According to r²SCAN with HSE06 band edges, Gaᵢ in Ga₆Sr₅O₁₄ in No. 14 (remark: further charges may be stable) has a transition level (3+/+) above Ev of 2.64 eV and a transition level (3+/+) below Ec of 2.12 eV.

According to DD-RSH-CAM, In_Sn in SnHfSi₂O₇ in No. 5 has a transition level (+/-) above Ev of 2.91 eV and a transition level (+/-) below Ec of 2.27 eV.

According to r²SCAN, a (001)-oriented surface of In₂S₃ in No. 141 (outermost layer 2 S, subsurface 2 In, 2 S and In, from the bulk band edges) has an electron affinity (EA) of 4.92 eV.

According to r²SCAN+rVV10 with HSE06 band edges, V_As in anorpiment (As₂S₃) (site 2i at 0.06 0.14 0.33, in the growth that favours it most) has a defect formation energy at the valence band maximum (q = +1) of 0.49 eV, a defect formation energy at the valence band maximum (q = 0) of 1.34 eV, a defect formation energy at the valence band maximum (q = -1) of 2.29 eV and a defect formation energy at the valence band maximum (q = -3) of 6.72 eV.

According to r²SCAN, the (110) surface of L12 ScIr3 in Pm-3m (ending in half a plane of Ir over ScIr) has an E_surf of 2.48 J/m^2.

According to HSE, Fe_Mg in MgY₂Se₄ in No. 227 has a donor level (+/0) above Ev of 0.40 eV and a donor level (+/0) below Ec of 1.77 eV.

According to r²SCAN with HSE06 band edges, V_Cd in CdGeN₂ in No. 122 (in equilibrium with the phases into which the crystal would decompose) has an energy of defect formation with the Fermi level at the gap centre of 4.30 eV.

At the r²SCAN+rVV10 level, the (10-14) surface of Ba4CaS5 in R-3m (ending in S over Ba, S and Ba, from the bulk band edges) shows an electron affinity (EA) of 2.97 eV.

At the r²SCAN level, a (120)-oriented surface of CuSeO₄ in No. 11 (outermost layer O, subsurface O) shows an E_surf of 0.43 J/m^2.

At the r²SCAN level, the (011) surface of SrP2O6 in P21/c (ending in O over PO2) shows a Δz of surface O (positive away from the slab center) of 0.16 Å.

According to r²SCAN, the (101) surface of CsAgF3 in I4/mcm (ending in half a plane of CsF over F) has a Δz of surface F (positive away from the slab center) of -0.16 Å and a Δz of surface Cs (positive away from the slab center) of 0.02 Å.

At the r²SCAN with HSE06 band edges level, V_Mg in ZrMgN₂ in No. 166 (remark: further charges may be stable) shows a 0–0 transition energy for electron capture starting from charge state +4 of 1.06 eV and a reorganisation energy λ for electron capture by a centre of charge +4 of 0.86 eV.

According to r²SCAN+rVV10, VNbCSe₂ in No. 156 has a monolayer thickness excluding van der Waals radii of 5.72 Å, a layer strain upon isolation from the bulk of 0.0 %, a basal spacing of the crystal of 8.95 Å and a minimum interlayer atom–atom distance of 3.73 Å.

According to HSE, Cl_S in sulvanite NbCu₃S₄ in No. 215 has a donor level (+/0) above Ev of 1.59 eV and a donor level (+/0) below Ec of 1.04 eV.

At the r²SCAN+rVV10 level, ReTl₂KBr₈ in No. 10 shows a size of the spin moment per rhenium atom with spin-orbit interaction included of 1.53 μ_B and a net spin magnetisation including spin-orbit coupling of 1.95 μB per formula unit.

At the HSE level, the (Sr_Hf–Zr_Hf) defect complex in HfO₂ in No. 29 shows an E_bind (energy released on pairing) for Sr_Hf× + Zr_Hf× ⇌ (Sr_Hf-Zr_Hf)× of 0.04 eV and an E_bind (energy released on pairing) for Sr_Hf′′ + Zr_Hf× ⇌ (Sr_Hf-Zr_Hf)′′ of 0.01 eV.